Calculated properties

Calculations on aqueous Si–N hydrolysis assisted by H3PO4 at the SiH-NH corner site of a Si4(NH)6 cage cluster model of silicon nitride with the remaining corners capped by H (3 added explicit waters, c(etchant) = 1 mol/L, along the associative path) with PBE0-D3(BJ)/SMD//B3LYP-D4 (remark: this method missed its lab check; rough, as its top isn't a saddle; ωB97M-V's Si-N barriers are far below those from measured etch rates) yield a Gibbs energy barrier at 25 °C (largest rise from the reactants or any minimum reached first) of 17.8 kJ/mol and a log10 of the Eyring rate per bond in s⁻¹ (25 °C, 1 mol/L of etchant) of 9.7.

Calculations on the aqueous cleavage of the Ti-N bond of Ti(NH2)3-NHTi(NH2)3 (a cluster model of a nitrogen-rich nitride of Ti) by HCl (adduct-free direct pathway, 1 M etchant as a preformed complex, 3 added explicit waters) with PBE0-D3(BJ)/SMD//B3LYP-D4 (remark: this method missed its lab check; the metal has fewer neighbors than in many solids, so may react far more easily than its film; the metal may hold too few waters; ωB97M-V's barriers on metals are below measured ones; forms with a further bridge, which can be much lower, were left out) yield a Gibbs energy barrier at 25 °C (largest rise from the reactants or any minimum reached first) of 49.0 kJ/mol and a log10 of the Eyring rate per bond in s⁻¹ (25 °C, 1 mol/L of preassociated etchant) of 4.2.

With LC-ωPBE-D3(BJ)/SMD//B3LYP-D4, we obtain for breaking of the Al–N bond in the AlN model compound Al(OH)2(H2O)-NHAl(OH)2(H2O) by ethanoic acid under aqueous conditions (3 extra explicit H2O, [etchant] = 1 M, incoming ligand coordinates to the metal first) (remark: this method missed its lab check; the metal has fewer neighbors than in many solids, so may react far more easily than its film; the metal may hold too few waters; ωB97M-V's barriers on metals are below measured ones; forms with a further bridge, which can be much lower, were left out) a Gibbs energy barrier at 25 °C (largest rise from the reactants or any minimum reached first) of 55.7 kJ/mol and a log10 of the Eyring rate per bond in s⁻¹ (25 °C, 1 mol/L of etchant) of 3.0.

Calculations on the aqueous-phase oxidation of Al(OH)2(H2O)-SbH2 (a model cluster for AlSb) with H2O2 at the Al-Sb bond (stepwise oxidation mechanism, 3 additional explicit waters, etchant concentration 1 mol/L) with r2SCAN-D4/SMD//B3LYP-D4 (remark: this method missed its lab check; the metal has fewer neighbors than in many solids, so may react far more easily than its film; the metal may hold too few waters; ωB97M-V's barriers on metals are below measured ones) yield a Gibbs energy barrier at 25 °C (largest rise from the reactants or any minimum reached first) of 23.0 kJ/mol and a log10 of the Eyring rate per bond in s⁻¹ (25 °C, 1 mol/L of etchant) of 8.8.

Calculations on the Si-N cleavage reaction in the SiN_x wet etch by aqueous H3PO4 (model cluster Si(NH2)2F-NHSiH3) (no further explicit waters, etchant at 1 mol/L, an alternative to the lowest path found, associative path) with r2SCAN-D4/SMD//B3LYP-D4 (remark: this method missed its lab check; ωB97M-V's Si-N barriers are far below those from measured etch rates) yield a Gibbs energy barrier at 25 °C (largest rise from the reactants or any minimum reached first) of 48.9 kJ/mol.

With PBE0-D3(BJ)/SMD//B3LYP-D4, we obtain for the aqueous cleavage of the Si-O bond of Si(OSi(OH)3)2F-OSi(OH)3 (a cluster model of SiO2) by acid hydrolysis with H3O⁺ (3 further explicit waters, etchant at 1 mol/L, an alternative to the lowest path found, associative path) (remark: this method missed its lab check; probably too high, as the hydronium must stay beside the bond) a Gibbs energy barrier at 25 °C (largest rise from the reactants or any minimum reached first) of 93.5 kJ/mol.

Calculations on Si–Si scission by aqueous HF/H3O⁺ in Si(SiH3)(OH)2-SiH3 (Si cluster model) (with 3 extra water molecules treated explicitly, 1 mol L⁻¹ preassembled etchant, via an associative pathway) with r2SCAN-D4/SMD//B3LYP-D4 (remark: this method missed its lab check) yield a Gibbs energy barrier at 25 °C (largest rise from the reactants or any minimum reached first) of 91.8 kJ/mol and a log10 of the Eyring rate per bond in s⁻¹ (25 °C, 1 mol/L of preassociated etchant) of -3.3.

With r2SCAN-D4/SMD//B3LYP-D4, we obtain for Y–O bond cleavage in YCl2(H2O)-OY(OH)2(H2O) (a cluster model of Y2O3) by F⁻ in aqueous solution (1 M etchant, 3 extra explicit solvent waters, competing path to the lowest found, bond from metal to incoming group forms first) (remark: this method missed its lab check; the metal has fewer neighbors than in many solids, so may react far more easily than its film; the metal may hold too few waters; ωB97M-V's barriers on metals are below measured ones; forms with a further bridge, which can be much lower, were left out) a Gibbs energy barrier at 25 °C (largest rise from the reactants or any minimum reached first) of 47.5 kJ/mol.

Calculations on HF-induced scission of the B–O bond of the anionic complex [BF2(OH)-OH]⁻ in the aqueous phase (3 added explicit waters, c(etchant) = 1 mol/L, direct no-adduct path instead of the lowest path located) with ωB97M-V/C-PCM//B3LYP-D4 (remark: this method missed its lab check) yield a Gibbs energy barrier at 25 °C (largest rise from the reactants or any minimum reached first) of 67.9 kJ/mol.

With ωB97M-V/SMD//B3LYP-D4, we obtain for the aqueous oxidation of the Ge-H bond of GeH2(GeH3)-H (a cluster model of germanium) by HO2⁻ (3 further explicit waters, etchant at 1 mol/L, one-step oxidation) (remark: this method missed its lab check; B3LYP-D4 and ωB97M-V disagree, so the saddle may be misplaced; probably too high, as this functional overestimates saddles with a long O-O bond; ωB97M-V's barriers for Ge and SiGe are far above those from measured etch rates) a Gibbs energy barrier at 25 °C (largest rise from the reactants or any minimum reached first) of 139.9 kJ/mol, a log10 of the Eyring rate per bond in s⁻¹ (25 °C, 1 mol/L of etchant) of -11.7 and a log10 of the second-order Eyring rate constant per bond in L mol⁻¹ s⁻¹ (25 °C, dilute limit) of -11.7.

With r2SCAN-D4/SMD//B3LYP-D4, we obtain for the aqueous cleavage of the Al-F bond of AlF2(H2O)3-F by HF (3 further explicit waters, etchant at 1 mol/L, a path on which the metal first binds the new group) (remark: this method missed its lab check; ωB97M-V's barriers on metals are below measured ones) a Gibbs energy barrier at 25 °C (largest rise from the reactants or any minimum reached first) of 33.1 kJ/mol and a log10 of the Eyring rate per bond in s⁻¹ (25 °C, 1 mol/L of etchant) of 7.0.

With PBE0-D3(BJ)/SMD//B3LYP-D4, we obtain for Ge–Si bond cleavage in GeH(GeH3)2-SiH3 (a cluster model of SiGe) by F⁻ in aqueous solution (3 additional explicit water molecules, 1 M etchant, direct pathway without adduct formation) (remark: this method missed its lab check; ωB97M-V's barriers for Ge and SiGe are far above those from measured etch rates) a Gibbs energy barrier at 25 °C (largest rise from the reactants or any minimum reached first) of 181.1 kJ/mol and a log10 of the Eyring rate per bond in s⁻¹ (25 °C, 1 mol/L of etchant) of -18.9.

With ωB97M-V/SMD//B3LYP-D4, we obtain for HF-induced Si–Si bond breaking in the water-solvated silicon model cluster SiH3-SiH3 (3 added explicit waters, c(etchant) = 1 mol/L, along the associative path) (remark: this method missed its lab check) a Gibbs energy barrier at 25 °C (largest rise from the reactants or any minimum reached first) of 108.3 kJ/mol, a log10 of the Eyring rate per bond in s⁻¹ (25 °C, 1 mol/L of etchant) of -6.2 and a log10 of the second-order Eyring rate constant per bond in L mol⁻¹ s⁻¹ (25 °C, dilute limit) of -6.2.

With r2SCAN-D4/SMD//B3LYP-D4, we obtain for the Ge–H bond-breaking reaction between the HF2⁻ anion and the Ge model cluster GeH(GeH3)(OH)-H with water as solvent (3 additional explicit water molecules, 1 M etchant, direct pathway without adduct formation) (remark: this method missed its lab check; ωB97M-V's barriers for Ge and SiGe are far above those from measured etch rates) a Gibbs energy barrier at 25 °C (largest rise from the reactants or any minimum reached first) of 99.3 kJ/mol and a log10 of the Eyring rate per bond in s⁻¹ (25 °C, 1 mol/L of etchant) of -4.6.

With PBE0-D3(BJ)/SMD//B3LYP-D4, we obtain for the aqueous cleavage of the Si-N bond of Si(OH)2-NH in the ring Si(OH)2NH(SiH2NH)3 (a cluster model of silicon nitride) by acid hydrolysis with H3O⁺ (3 further explicit waters, etchant at 1 mol/L, an alternative to the lowest path found, associative path) (remark: this method missed its lab check; ωB97M-V's Si-N barriers are far below those from measured etch rates) a Gibbs energy barrier at 25 °C (largest rise from the reactants or any minimum reached first) of 57.7 kJ/mol.

With r2SCAN-D4/SMD//B3LYP-D4, we obtain for the aqueous cleavage of the Si-O bond of Si(OPO(OH)2)(OSiH3)2-OSiH3 (a cluster model of SiO2) by HF2⁻ (3 added explicit waters, c(etchant) = 1 mol/L, along the associative path) (remark: this method missed its lab check) a Gibbs energy barrier at 25 °C (largest rise from the reactants or any minimum reached first) of 26.5 kJ/mol and a log10 of the Eyring rate per bond in s⁻¹ (25 °C, 1 mol/L of etchant) of 8.2.

With ωB97M-V/C-PCM//B3LYP-D4, we obtain for HF2⁻-induced Si–Si cleavage of SiH2(OH)-SiF3 in water (cluster model for Si) (3 added explicit waters, c(etchant) = 1 mol/L, along the associative path) (remark: this method missed its lab check) a Gibbs energy barrier at 25 °C (largest rise from the reactants or any minimum reached first) of 20.5 kJ/mol and a log10 of the Eyring rate per bond in s⁻¹ (25 °C, 1 mol/L of etchant) of 9.2.

With ωB97M-V/C-PCM//B3LYP-D4, we obtain for the aqueous cleavage of the Y-O bond of Y(OH)2(H2O)-OSi(OH)3 (a cluster model of a silicate of Y) by HF with H3O⁺ (3 further explicit waters, etchant at 1 mol/L, its parts already together, an alternative to the lowest path found, a path on which the metal first binds the new group) (remark: this method missed its lab check; the metal has fewer neighbors than in many solids, so may react far more easily than its film; the metal may hold too few waters; ωB97M-V's barriers on metals are below measured ones; forms with a further bridge, which can be much lower, were left out) a Gibbs energy barrier at 25 °C (largest rise from the reactants or any minimum reached first) of 71.4 kJ/mol.

With LC-ωPBE-D3(BJ)/SMD//B3LYP-D4, we obtain for the aqueous cleavage of the Ga-O bond of GaF2(H2O)-OGa(OH)2(H2O) (a cluster model of Ga2O3) by HF2⁻ (3 further explicit waters, etchant at 1 mol/L, a path on which the metal first binds the new group) (remark: this method missed its lab check; the metal has fewer neighbors than in many solids, so may react far more easily than its film; the metal may hold too few waters; ωB97M-V's barriers on metals are below measured ones; forms with a further bridge, which can be much lower, were left out) a Gibbs energy barrier at 25 °C (largest rise from the reactants or any minimum reached first) of 28.0 kJ/mol and a log10 of the Eyring rate per bond in s⁻¹ (25 °C, 1 mol/L of etchant) of 7.9.

Calculations on the reaction of the SnO2 model cluster Sn(OH)3-OSn(OH)3 with HF2⁻ and NH4⁺ in water that breaks the Sn–O bond (3 more waters included explicitly, 1 mol dm⁻³ etchant with its components already associated, metal first takes up the new ligand) with PBE0-D3(BJ)/SMD//B3LYP-D4 (remark: this method missed its lab check; the metal has fewer neighbors than in many solids, so may react far more easily than its film; the metal may hold too few waters; ωB97M-V's barriers on metals are below measured ones; forms with a further bridge, which can be much lower, were left out) yield a Gibbs energy barrier at 25 °C (largest rise from the reactants or any minimum reached first) of 47.4 kJ/mol and a log10 of the Eyring rate per bond in s⁻¹ (25 °C, 1 mol/L of preassociated etchant) of 4.5.

With ωB97M-V/C-PCM//B3LYP-D4, we obtain for the aqueous cleavage of the Si-Br bond of Si(SiH3)3-Br (a cluster model of silicon after a halogen's etch) by water (helped by F⁻) (3 added explicit waters, c(etchant) = 1 mol/L, direct no-adduct path instead of the lowest path located) (remark: this method missed its lab check; rough, as a constrained structure stands in for a saddle) a Gibbs energy barrier at 25 °C (largest rise from the reactants or any minimum reached first) of 31.8 kJ/mol.

Calculations on the aqueous cleavage of the P-O bond of [PH(O)2-OCH2CH3]⁻ by acid hydrolysis with H3O⁺ (3 additional explicit water molecules, 1 M etchant, direct pathway without adduct formation) with PBE0-D3(BJ)/SMD//B3LYP-D4 (remark: this method missed its lab check) yield a Gibbs energy barrier at 25 °C (largest rise from the reactants or any minimum reached first) of 113.1 kJ/mol and a log10 of the Eyring rate per bond in s⁻¹ (25 °C, 1 mol/L of etchant) of -7.0.

Calculations on the aqueous cleavage of the Si-N bond of SiF3-N(SiH3)2 (a cluster model of silicon nitride) by OH⁻ (3 further explicit waters, etchant at 1 mol/L, associative path) with r2SCAN-D4/SMD//B3LYP-D4 (remark: this method missed its lab check; ωB97M-V's Si-N barriers are far below those from measured etch rates) yield a Gibbs energy barrier at 25 °C (largest rise from the reactants or any minimum reached first) of 71.2 kJ/mol and a log10 of the Eyring rate per bond in s⁻¹ (25 °C, 1 mol/L of etchant) of 0.3.

With r2SCAN-D4/SMD//B3LYP-D4, we obtain for Si–Ge bond cleavage in SiH(SiH3)2-GeH3 (a cluster model of SiGe) by HF in aqueous solution (3 added explicit waters, c(etchant) = 1 mol/L, along the associative path) (remark: this method missed its lab check; ωB97M-V's barriers for Ge and SiGe are far above those from measured etch rates) a Gibbs energy barrier at 25 °C (largest rise from the reactants or any minimum reached first) of 105.8 kJ/mol and a log10 of the Eyring rate per bond in s⁻¹ (25 °C, 1 mol/L of etchant) of -5.7.

Calculations on water attack facilitated by H3PO4(aq) on the SiN_x model cluster Si(NH2)F2-N(SiH3)2 with rupture of the Si–N bond (1 M etchant, 3 more waters treated explicitly, associative channel, distinct from the lowest-lying path found) with PBE0-D3(BJ)/SMD//B3LYP-D4 (remark: this method missed its lab check; ωB97M-V's Si-N barriers are far below those from measured etch rates) yield a Gibbs energy barrier at 25 °C (largest rise from the reactants or any minimum reached first) of 54.4 kJ/mol.

With r2SCAN-D4/SMD//B3LYP-D4, we obtain for the cleavage of the Si–Si bond in the Si cluster model SiH2(OH)-SiF3 by aqueous F⁻ (3 added explicit waters, c(etchant) = 1 mol/L, along the associative path) (remark: this method missed its lab check) a Gibbs energy barrier at 25 °C (largest rise from the reactants or any minimum reached first) of 23.8 kJ/mol and a log10 of the Eyring rate per bond in s⁻¹ (25 °C, 1 mol/L of etchant) of 8.6.

With ωB97M-V/C-PCM//B3LYP-D4, we obtain for the aqueous cleavage of the Ge-Si bond of Ge(OSiH3)3-SiH3 (a cluster model of SiGe under its native oxide) by HF (3 further explicit waters, etchant at 1 mol/L, a second alternative to the lowest path found, associative path) (remark: this method missed its lab check; ωB97M-V's barriers for Ge and SiGe are far above those from measured etch rates) a Gibbs energy barrier at 25 °C (largest rise from the reactants or any minimum reached first) of 204.5 kJ/mol.

Calculations on the aqueous cleavage of the Si-O bond of Si(CH3)(OH)2-OSiH3 (a cluster model of a low-k organosilicate) by water (helped by H2PO4⁻) (3 added explicit waters, c(etchant) = 1 mol/L, along the associative path) with r2SCAN-D4/SMD//B3LYP-D4 (remark: this method missed its lab check) yield a Gibbs energy barrier at 25 °C (largest rise from the reactants or any minimum reached first) of 76.0 kJ/mol and a log10 of the Eyring rate per bond in s⁻¹ (25 °C, 1 mol/L of etchant) of -0.5.

With r2SCAN-D4/SMD//B3LYP-D4, we obtain for In–P bond cleavage in In(OH)2(H2O)-PH2 (a cluster model of InP) by H2SO4 in aqueous solution (extra explicit H2O: 3, etchant: 1 M and pre-associated, path: alternative to the lowest found, first step: metal binds the incoming group) (remark: this method missed its lab check; the metal has fewer neighbors than in many solids, so may react far more easily than its film; the metal may hold too few waters; ωB97M-V's barriers on metals are below measured ones) a Gibbs energy barrier at 25 °C (largest rise from the reactants or any minimum reached first) of 77.2 kJ/mol.

Calculations on the aqueous cleavage of the Si-Si bond of Si(OSiH3)2(SiH3)-SiH3 (a cluster model of silicon under its native oxide) by HF (1 M etchant, 3 more waters treated explicitly, associative channel, distinct from the lowest-lying path found) with r2SCAN-D4/SMD//B3LYP-D4 (remark: this method missed its lab check) yield a Gibbs energy barrier at 25 °C (largest rise from the reactants or any minimum reached first) of 86.3 kJ/mol.